LAK ΔSCF on r²SCAN geometries gives a Zn atom (with a share of the trapped electrons; neighbours O at 1.97, 1.98 and 2.09 Å; nearest metal In at 2.58 Å; 1.84 Å from the defect) at an O vacancy (charge 0; the missing O was bonded to 2 In and 2 Zn; nearest metals In at 1.7 Å, Zn at 1.8 Å, In at 2.4 Å, Ga at 3.0 Å and Zn at 3.5 Å) in amorphous InGaZnO4 (remark: not checked against measurements; a learned potential made the glass; includes a lasting rearrangement of the glass) a zinc 2p core-level binding energy minus its mean value in the film without defects of -0.46 eV.
r²SCAN on r²SCAN+rVV10 geometries gives a surface O atom (bonded to 3 Zr, and to Si of the adsorbate; 0.7 Å below the adsorbate-free surface's top heavy atom) beside reacted SiH2I2 (split into SiH2 (on O and Zr), I (on Zr) and I (with no bond to the surface)) on hydroxylated monoclinic ZrO2(-111), with 4.5 bridging OH per nm² (coverage 0.75 per nm²) (remark: other products may be lower) a ground-state partial charge on O from Bader analysis of -1.53 e and a QTAIM charge of O in the presence of the core hole, including the hole's charge of -0.91 e.
rev-vdW-DF2//r²SCAN+rVV10 gives the etch step (*N)3SiF + HF(g) + H2O(g) → (*N)2SiF2 + *NH + H2O(g) (HF breaking the Si-N back bond, with H2O as the proton's relay) on amorphous Si3N4 with 4.3 NH2 and 4.3 NH per nm² (one Si at the site coordinated before the step to F at 1.59 Å and N at 1.73, 1.76 and 1.78 Å, 1.16 nm² simulation cell) (remark: not checked against measurements; one patch of a glass that a learned potential made; one site of one small amorphous model; the surface is metastable, as it has a lower form) a joint adsorption energy of both molecules prior to reaction, with negative values for bound states of -1.45 eV and a ΔE_rxn (separated reactants → separated products, most favourable site found) of -1.86 eV.
r²SCAN+rVV10 in VASP predicts that XeF₂ adsorbate on non-crystalline SiO₂ with an areal density of 4.1 Si-CH₃ groups per nm² (molecularly adsorbed at 0.69 per nm²) (remark: not checked against measurements; one small patch, and a learned potential made the glass; at best metastable, as a reacted form is lower in r2SCAN+rVV10) has an adsorption energy (negative if bound) of -0.49 eV.
harmonic transition-state theory on optB88-vdW//rev-vdW-DF2 predicts that SiHF₂* -> SiF₂* + H* on IrSi(011) with Si termination, in the b < a < c setting (remark: the same calculation in rev-vdW-DF2 missed its lab check on barriers; the barrier may be far too high, as the path may not begin at the reactant's lowest pose) has a log₁₀ of the forward rate constant kf (s⁻¹) at 200 °C of 7.9, a log₁₀ of the forward rate constant kf (s⁻¹) at 300 °C of 8.7, a log₁₀ of the forward rate constant kf (s⁻¹) at 400 °C of 9.2 and a base-10 logarithm of the per-site reverse rate constant in s⁻¹ at 300 °C and unit coverages of 6.4.
CCSD(T)//PBE0-D3(BJ) gives the gas-phase reaction AlMe3(py) → AlMe3 + pyridine (py: pyridine) a BDE_298 of 111.4 kJ mol⁻¹.
RPBE//rev-vdW-DF2 gives CHCCH on Rh(111) (remark: the same calculation in rev-vdW-DF2 missed its lab check) a formation energy (reference species: CH₄(g), H₂(g)) of 4.18 eV.
r²SCAN with semicore states predicts that an O atom (bonded to 1 Ga and 2 Zn at 1.89 to 2.02 Å) in a-InGaZnO (In:Ga:Zn = 2:1:3) (quenched structure 1, no defects) (remark: such values missed their lab check; a learned potential made the glass; the sign means little, as η is near 1) has a ¹⁷O quadrupole coupling constant (C_Q) of -2.00 MHz.